Si on Ga's site with added H near the interface of amorphous Al2O3 on β-Ga2O3(-201), distance into β-Ga2O3 from interface 1: 2.3 Å | HSE (remark: one site in one model; shallow levels aren't counted; its depth differs with its charge) | stable charge across the gap of β-Ga2O3: 2 e